DFT results

## SiMe3(OH) adsorbed on amorphous SiO2 with 4.1 OH per nm², molecular adsorption, coverage 0.69 nm⁻²
r2SCAN+rVV10 results
remark: one small patch, and a learned potential made the glass; the surface is metastable, as it has a lower form
shortest hydrogen bond donated by surface O-H groups, H···O distance: 1.60 Å
largest change in Si–O bond distance upon adsorption: 0.026 Å
largest change in O–H bond distance upon adsorption: 0.013 Å
largest change in Si–C bond distance upon adsorption: -0.010 Å

## HF adsorbed on β-Si3N4(0001) with 6.0 Cl and 6.0 NH per nm², coverage 0.67 per nm², intact
r2SCAN+rVV10 results
remark: at best metastable, as a reacted form is lower in r2SCAN+rVV10
min. d(H···Cl), H-bond with the adsorbed molecule's F-H as the donor: 2.28 Å
largest change in F–H bond distance upon adsorption: 0.008 Å

## NEt3 adsorbed on TiN(111), with a full layer of NH in the places of the next N, molecular adsorption, coverage 1.08 nm⁻²
r2SCAN+rVV10 results
remark: an idealized termination
shortest hydrogen bond donated by surface N-H groups, H···N distance: 2.16 Å
largest change in C–H bond distance upon adsorption: -0.013 Å

## HF adsorbed on fluorinated α-Al2O3(0001), with 15.3 bridging F per nm², coverage 0.73 per nm², intact
r2SCAN+rVV10 results
shortest H···F hydrogen-bond distance in F-H···F, adsorbate as donor: 1.92 Å
largest change in F–H bond distance upon adsorption: 0.003 Å